Simulation summary

## B2 CoAl in Pm-3m, +0.75% uniaxial strain along [110]
DFT (r2SCAN) results
frequency of the lowest Γ-point optical mode (negative values denote imaginary frequencies): 339.4 1/cm